HSE06-D3(BJ)//r2SCAN+rVV10 with a CCSD(T) cluster correction gives the reaction O-SiHCl2* + H2O2 → O-SiHCl(OOH)* + HCl (co-reactant's ligand exchange; following O-H* + SiHCl3 → O-SiHCl2* + HCl; the grafted Si is bonded to one O of the surface) on hydroxylated α-cristobalite SiO2(101) (single silanols, 4.9 OH/nm²) (1.63 nm² supercell) (remark: r2SCAN+rVV10 missed its lab check on barriers; a higher saddle may lie on the way) an activation barrier (from the adsorbed state) of 0.77 eV, a transition-state energy (relative to the separated reactants) of 0.19 eV and a reverse barrier (from the adsorbed products) of 0.66 eV.